Calculated properties

- gaseous PtCp(OH), name: (cyclopentadienyl)(hydroxo)platinum: binary-encounter-Bethe (BEB) theory on G0W0 levels//ωB97X-D3(BJ) (remark: not checked against measurements) Maxwellian electron-impact ionization rate coefficient at Te = 2 eV 9.8e-16 m³/s, Maxwellian electron-impact ionization rate coefficient at Te = 3 eV 6.4e-15 m³/s, Maxwellian electron-impact ionization rate coefficient at Te = 5 eV 3.5e-14 m³/s, Maxwellian electron-impact ionization rate coefficient at Te = 10 eV 1.6e-13 m³/s
- Si2N2O [Cmc21], F on O's site next to F on O's site, charge -1, spin 1/2, about Cs symmetry, nucleus: Si with 3 N at 1.77 to 1.80 Å and 2 F at 1.89 to 1.91 Å, with the most spin, mean of 2 alike: r2SCAN on HSE06 geometries (remark: this charge is never the stable one) Voronoi atomic spin population ρ 0.259 electrons